With hybrid DFT (HSE06), we obtain for the (110) monoclinic Ni₃Pt₄Fe₂ surface [C2/m, #12] (10.2 Å thin film) (remark: doubtful: it includes the strain energy of another functional's geometry) a γ_surf of 1.97 J m⁻².
With mTASK, we obtain for tetragonal Na₆S₂O₉ [I4/mmm, #139] a photon energy at which the absorption coefficient reaches 10 μm⁻¹ of 8.497 eV, a reflectance at 589 nm of 2.722 %, a refractive index at a wavelength of 589 nm of 1.395, an extinction coefficient k at 589 nm of 0.000, a refractive index at a wavelength of 193 nm of 1.487 and an extinction coefficient k at 193 nm of 0.001.
Calculations on monoclinic W₃NbS₈ [Pm, #6] with rVV10 yield a mean atomic volume of 18.8 A^3/atom.
Calculations on TaMn4Zn [F-43m] with DFT (PBEsol) (remark: doubtful) yield a largest single-site spin moment (m_max) of 0.310 μ_B.
Calculations on a neutral vacancy on the Zr sublattice (next to 1 C and 2 O) in orthorhombic Zr₄CO [Pnc2, #30] (24-atom supercell, referenced to the pure elements) with DFT (PBEsol) yield a formation energy E_f of 3.27 eV.
With hybrid DFT (HSE06), we obtain for the (110) tetragonal Al₃Ag surface [P4/nmm, #129] (8.1 Å thin film) (remark: doubtful: it includes the strain energy of another functional's geometry) a γ_surf of 1.02 J m⁻².
Calculations on Cd-site Ga (site 2 of 3) in monoclinic Cd₃PI₃ [Pm, #6] (sublattice concentration 1/12) with r2SCAN+rVV10 yield a net μ_spin per cell of 1 μ_B and a largest single-site spin moment (m_max) of 0.244 μ_B.
Calculations on orthorhombic Zn₆Hg₄Cd₂Te₃Se₉ [Fmm2, #42] with Stillinger-Weber (force field) yield an isotropic shear modulus μ (Hill approximation) of 25.68 GPa, a VRH Young's modulus of 67.36 GPa, a maximum zone-centre vibrational frequency of the computational cell of 308.9 cm⁻¹, an energy of mixing ΔE_mix (reference states: CdHg₂Zn₃Se₆ and CdHg₂Zn₃Te₆, both in space group Pmm2) of 9.353 meV per atom, a Hill-averaged Poisson ratio of 0.312 and a longitudinal wave velocity of the polycrystalline aggregate of 3.795 km/s.
With DFT (r2SCAN), we obtain for the (11-20) trigonal ZnCdMgSe₃ surface [P3m1, #156] (4.2 Å thin film) an ionization energy of 6.23 eV.
Calculations on monoclinic Pt₂VS₄Te₂ [C2/m, #12] with rVV10 yield a net magnetization of 0.15 μB/atom.
Calculations on orthorhombic PbSnRu [Ima2, #46] with r2SCAN+rVV10 yield a mean atomic volume of 20.4 A^3/atom.
Calculations on the (100) surface of TlCuBiCl6 [C2] (3.5 Å film) with r2SCAN+rVV10 yield an E_vac − E_CBM of 5.75 eV.
With hybrid DFT (HSE06), we obtain for a neutral vacancy on the C sublattice (next to 2 Hf and 4 Ti) in monoclinic Ti₄HfC₅ [C2/m, #12] (cell size N_atoms = 30) an electronic density of states near the Fermi level (within about 0.4 eV) of 0.138 states/eV per atom.
Calculations on Ca3ZnTa4N4O8 [P-42m] with hybrid DFT (HSE06) yield a calculated band gap of 2.36 eV.
Calculations on neutral Al on the Mn site in rhombohedral AlCr₃Mn₂S₈ [R-3m, #166] (28-atom supercell, referenced to the pure elements) with DFT (r2SCAN) yield a formation energy E_f of 0.27 eV.
With DFT (r2SCAN), we obtain for NaSr3PbB3N6 [R-3m] an electron effective mass m* of 0.62 m_0.
Calculations on the (100) surface of Ba3Pd2Ga2 [Immm] (6.5 Å film) with hybrid DFT (HSE06) (remark: doubtful: it includes the strain energy of another functional's geometry) yield a γ_surf of 0.56 J m⁻².
With SOGGA, we obtain for the (010) surface of YbH2O2Cl [P21/m] (5.3 Å film) (remark: 4f levels left out) an ionization energy of 7.10 eV.
With hybrid DFT (HSE06), we obtain for Te-site I (site 1 of 4) in triclinic Cd₁₀SSe₅Te₄ [P1, #1] (sublattice concentration 1/8) a calculated largest energy gap near the Fermi level of 1.022 eV and a calculated gap between the highest occupied and lowest unoccupied levels of 0.000 eV.
With DFT (r2SCAN), we obtain for the (001) monoclinic Ni₆PdCo₂ surface [C2/m, #12] (14.2 Å thin film) an electronic density of states near the Fermi level (within about 0.2 eV) of 1.060 states/eV per atom, a spin polarization ratio near the Fermi energy of -74.01 % and a largest single-site spin moment (m_max) of 2.043 μ_B.
With DFT (r2SCAN), we obtain for a sheet of ThOHCl [R-3m] (1 layer) an ionization energy of 8.26 eV.
Calculations on Sc-site Sr in monoclinic AlScLa₂O₆ [P2₁/c, #14] (sublattice concentration 1/4) with DFT (PBEsol) (remark: doubtful) yield a net μ_spin per cell of 0.475 μ_B and a largest single-site spin moment (m_max) of 0.061 μ_B.
With DFT (r2SCAN), we obtain for a neutral native C interstitial in hexagonal ZrHfCSb [P6₃mc, #186] (cell size N_atoms = 32) an electronic density of states near the Fermi level (within about 0.4 eV) of 0.416 states/eV per atom.
Calculations on the (010) surface of alpha-Rb2Te [Pnma] (11.0 Å film) with WC yield an ionization energy of 2.81 eV. In experiments on Rb2Te (phase not stated), the ionisation energy is 3.7 eV (photoemission threshold).
Calculations on Al-site Tl in monoclinic AlAg₂Pd₃ [C2/m, #12] (sublattice concentration 1/6) with DFT (r2SCAN) yield an electronic density of states near the Fermi level (within about 0.4 eV) of 0.255 states/eV per atom.
With r2SCAN+D3(BJ), we obtain for tetragonal SnHgCs₂Te₄ [I-42m, #121] an enthalpy of formation of -0.73 eV per atom.
With DFT (r2SCAN), we obtain for a neutral native Ge interstitial in tetragonal GaAg₂SrGe [I4mm, #107] (cell size N_atoms = 25) a maximum atomic displacement in the host lattice of 2.347 Å.
Calculations on Se substituting for Ag in Ag2O3 [Fdd2] (12.5% Se) with MGGAC yield a calculated largest energy gap near the Fermi level of 0.365 eV and a calculated gap between the highest occupied and lowest unoccupied levels of 0.000 eV.
With hybrid DFT (HSE06), we obtain for Cu substituting for Ni in ScNi2Al [Fm-3m] (1 in 16) an electronic density of states near the Fermi level (within about 0.4 eV) of 0.423 states/eV per atom.
With hybrid DFT (HSE06), we obtain for the (10-11) surface of Mg2Rh3Ge2 [R-3m] (10.9 Å film) (remark: doubtful: it includes the strain energy of another functional's geometry) a γ_surf of 1.68 J m⁻².
With DFT (r2SCAN), we obtain for Co3B [I-42m] a net magnetization of 1.10 μB/atom. Experiment gives Co3B (Fe3C type, Pnma) a saturation moment per atom of 0.833 μB.
Calculations on Al-site vanadium (site 1 of 3) in h-Al₂Ti (sublattice concentration 1/24) with MACE-MPA-0 (machine-learned potential) yield a substitution energy E_sub of 0.72 eV.